First-principles data

Task: estimate the HSE06 hybrid DFT result for a ruthenium dopant on a germanium site in zinc blende GeSi (ordered cell, neutral defect) (remark: from a small supercell, whose images affect the defect strongly).
Answer: distance from Ru to Si (the 4 nearest Si) 2.32 Å and stretching force constant between Ru and Si (the 4 nearest Si) 9.9 eV/Å²